Task: estimate the HSE result for cubic PdV$_{3}$N (Pm$\bar{3}$m) (remark: without LO-TO splitting).
Answer: ω$_{max}$(Γ) 745 cm^-1

Task: estimate the GGA-PBEsol result for tetragonal CoU$_{2}$C$_{2}$ (I4/mmm) (remark: without LO-TO splitting).
Answer: ω$_{max}$(Γ) 692 cm^-1

Q: What does PET-OMat-S (machine-learned potential) give for rhombohedral AgPd$_{2}$NiMg$_{4}$ (R$\bar{3}$m) (remark: without LO-TO splitting)?
A: The ω$_{max}$(Γ) is 282 cm^-1.

Task: estimate the MACE-MPA-0 (machine-learned potential) result for monoclinic Pd$_{2}$CoGe$_{4}$ (C2/m) (remark: without LO-TO splitting).
Answer: ω$_{max}$(Γ) 221 cm^-1

Task: estimate the HSE result for TaMn4Au (F-43m) (remark: doubtful; without LO-TO splitting).
Answer: ω$_{max}$(Γ) 397 cm^-1

Q: What does GGA-PBEsol give for monoclinic VZnPO$_{6}$ (Cm) (remark: without LO-TO splitting)?
A: The ω$_{max}$(Γ) is 1143 cm^-1.

Task: estimate the r2SCAN+D3(BJ) result for C3H6N6O5 (P21/c) (at 1.5 GPa) (remark: without LO-TO splitting).
Answer: ω$_{max}$(Γ) 3612 cm^-1

Q: What does MACE-MPA-0 (machine-learned potential) give for Mn5Pt2PdNi2 (P4/mmm) (remark: without LO-TO splitting)?
A: The ω$_{max}$(Γ) is 242 cm^-1.

Task: estimate the PET-OMat-S (machine-learned potential) result for orthorhombic Hf$_{2}$CuCeN$_{4}$ (Cmcm) (remark: without LO-TO splitting).
Answer: ω$_{max}$(Γ) 723 cm^-1

Q: What does GGA-PBEsol give for Ni2AgCuSn4 (P-3m1) (remark: without LO-TO splitting)?
A: The ω$_{max}$(Γ) is 237 cm^-1.

Task: estimate the MEAM (force field) result for trigonal Al$_{3}$Pt$_{2}$ (P$\bar{3}$m1) (uniaxial [0001] strain of -1.2%) (remark: without LO-TO splitting).
Answer: ω$_{max}$(Γ) 482 cm^-1

Q: What does r²SCAN give for tetragonal Hg$_{3}$PbTe$_{4}$ (I$\bar{4}$2m) (remark: without LO-TO splitting)?
A: The ω$_{max}$(Γ) is 125 cm^-1.

Q: What does WC give for hexagonal NbLiTe$_{2}$ (P6$_{3}$/mmc) (remark: without LO-TO splitting)?
A: The ω$_{max}$(Γ) is 355 cm^-1.

Task: estimate the PET-OMat-S (machine-learned potential) result for hexagonal Pb$_{8}$Co (P$\bar{6}$2m) (remark: without LO-TO splitting).
Answer: ω$_{max}$(Γ) 135 cm^-1

Q: What does PET-OMat-S (machine-learned potential) give for tetragonal MoMn$_{5}$Si$_{2}$ (P$\bar{4}$m2) (remark: without LO-TO splitting)?
A: The ω$_{max}$(Γ) is 416 cm^-1.

Q: What does PBEsol+D3(BJ) give for rhombohedral TlLiKSb (R3m) (remark: without LO-TO splitting)?
A: The ω$_{max}$(Γ) is 387 cm^-1.

Q: What does r²SCAN give for trigonal ordered CdS$_{0.5}$Se$_{0.25}$Te$_{0.25}$ (P3m1) (remark: without LO-TO splitting)?
A: The ω$_{max}$(Γ) is 287 cm^-1.

Task: estimate the GGA-PBEsol result for Hf2NbMn3 (R-3m) (remark: without LO-TO splitting).
Answer: ω$_{max}$(Γ) 340 cm^-1

Task: estimate the GFN1-xTB (tight binding) result for tetragonal Pd$_{8}$Mo (I4/mmm) (remark: without LO-TO splitting).
Answer: ω$_{max}$(Γ) 177 cm^-1

Q: What does MACE-MPA-0 (machine-learned potential) give for orthorhombic AlNi$_{2}$B$_{2}$ (Cmmm) (remark: without LO-TO splitting)?
A: The ω$_{max}$(Γ) is 820 cm^-1.

Q: What does MACE-MPA-0 (machine-learned potential) give for monoclinic Cu$_{2}$Ag$_{2}$Ni$_{3}$ (C2/m) (remark: without LO-TO splitting)?
A: The ω$_{max}$(Γ) is 237 cm^-1.

Task: estimate the PET-MAD-S 1.6 (machine-learned potential) result for a free-standing 2D crystal of magnesium chloride (MgCl$_{2}$) (in-plane strain: +1%, biaxial) (remark: without LO-TO splitting).
Answer: ω$_{max}$(Γ) 382 cm^-1

Task: estimate the PET-MAD-S 1.6 (machine-learned potential) result for Au4SrAs2 (R-3m) (remark: without LO-TO splitting).
Answer: ω$_{max}$(Γ) 142 cm^-1

Q: What does MACE-MPA-0 (machine-learned potential) give for tetragonal InMn$_{7}$N$_{2}$ (P4/mmm) (remark: without LO-TO splitting)?
A: The ω$_{max}$(Γ) is 521 cm^-1.

Q: What does PET-OMat-S (machine-learned potential) give for La5P4Sb (C2/m) (remark: without LO-TO splitting)?
A: The ω$_{max}$(Γ) is 249 cm^-1.

Q: What does r²SCAN give for trigonal IrMgKCl$_{6}$ (P312) (remark: without LO-TO splitting)?
A: The ω$_{max}$(Γ) is 326 cm^-1.

Q: What does PET-OMAD-S (machine-learned potential) give for orthorhombic MgCuRbS$_{2}$ (Cmme) (remark: without LO-TO splitting)?
A: The ω$_{max}$(Γ) is 404 cm^-1.

Q: What does GGA-PBEsol give for tetragonal Ga$_{4}$Mn$_{2}$Sc (I4/mmm) (remark: without LO-TO splitting)?
A: The ω$_{max}$(Γ) is 299 cm^-1.

Task: estimate the PET-MAD-S 1.6 (machine-learned potential) result for trigonal sodium hexafluorohafnate (Na$_{2}$HfF$_{6}$) (P$\bar{3}$1m) (remark: without LO-TO splitting).
Answer: ω$_{max}$(Γ) 578 cm^-1

Task: estimate the rVV10 result for monoclinic tetrafluorobenzene (C$_{6}$H$_{2}$F$_{4}$) (P2$_{1}$/c) (pressurized to 6 GPa) (remark: without LO-TO splitting).
Answer: ω$_{max}$(Γ) 3232 cm^-1

Task: estimate the MACE-MPA-0 (machine-learned potential) result for tetragonal Sc$_{2}$Ba$_{3}$O$_{7}$ (I4/mmm) (remark: without LO-TO splitting).
Answer: ω$_{max}$(Γ) 434 cm^-1

Task: estimate the MACE-MPA-0 (machine-learned potential) result for orthorhombic Al$_{5}$Rh$_{6}$Ta (Cmmm) (remark: without LO-TO splitting).
Answer: ω$_{max}$(Γ) 332 cm^-1